Calculated properties

| Formula | System | Theory | Remark | ¹¹⁵In Fermi contact hyperfine coupling [MHz] | A_min(¹¹⁵In) (hyperfine principal value of smallest magnitude) [MHz] | ¹¹⁵In A-tensor principal value (middle by absolute value) [MHz] | Principal value of A(¹¹⁵In) with the largest magnitude [MHz] |
|---|---|---|---|---|---|---|---|
| amorphous In-Ga-Zn oxide (In:Ga:Zn = 3:2:1) | In atom (neighbours O at 2.06, 2.07, 2.10, 2.10 and 2.48 Å; nearest metal Ga at 3.02 Å; 2.33 Å from the defect) at an O vacancy (charge +1; the missing O was bonded to 3 In and 1 Ga; nearest metals Ga at 1.5 Å, In at 1.9 Å, In at 2.3 Å, In at 2.9 Å and Ga at 3.7 Å) | HSE06 on r2SCAN geometries | not checked against measurements; a learned potential made the glass; this method's Ga and In couplings were 30 to 70% too small in two measured radicals; the isotropic part lacks core polarization; this form is never the stable one in HSE06 | -15.4 | -7.2 | -19.3 | -19.6 |